Li3Ce2USe6 (C2/m) by DFT (r2SCAN) → E_form -1.81 eV per atom
LaRu2PN (Cmcm) by DFT (r2SCAN) → E_form -0.90 eV per atom